Calculated properties

crystal & case & method & remark & log10 of the rate in s⁻¹ per unoccupied site for gas-phase reactant at 1 Torr crossing the barrier at 400 °C & log10 of the rate in s⁻¹ per unoccupied site for gas-phase reactant at 1 Torr crossing the barrier at 600 °C & log10 of the rate in s⁻¹ per unoccupied site for gas-phase reactant at 1 Torr crossing the barrier at 800 °C & log10 of the rate in s⁻¹ per unoccupied site for gas-phase reactant at 1 Torr crossing the barrier at 1000 °C \\
\hline
clean Si(001)-2×1 & reaction SiF4(g) → SiF3* + F* (dissociative adsorption; the two halves go to the two atoms of one dimer) at whichever two nearby dimer atoms give the lowest path (bare Si and bare Si), 2.36 nm² cell & transition-state theory on RPBE//r2SCAN+rVV10 & r2SCAN+rVV10 missed its lab check on barriers & -2.7 & -1.5 & -0.7 & -0.2 \\